Within r2SCAN shifted to the HSE06 gap, orthorhombic Ba$_4$Ti$_2$IrO$_{10}$ (space group Cmce) is found to have a calculated optical absorption onset relative to E$_g$ of 0.80 eV, a direct absorption edge (α = 10 μm⁻¹) of 3.38 eV, an α$_{dir}$(589 nm) of 0.032 per μm and a η$_{max}$ of an ideal 0.5 μm thick solar cell (direct transitions only) of 7.9 %.